Simulation summary

| compound | symmetry | functional | mean bond length between the Sc site and its 6 nearest neighbours [angstrom] |
|---|---|---|---|
| BiAs2ScSe2Te4 | Pm | r2SCAN+rVV10 | 2.933 |
| monoclinic Sr₂ScNbO₆ | C2/m, monoclinic | HSE06 | 2.097 |
| Sc2O3 | C2/m | r2SCAN | 2.151 |
| monoclinic Ca₂ScAgS₄ | P2/m, monoclinic | PBEsol | 2.618 |
| LaY4ScO9 | Cm | r2SCAN | 2.220 |
| monoclinic ScSbSTe₂ | Cm, monoclinic | PBEsol | 2.917 |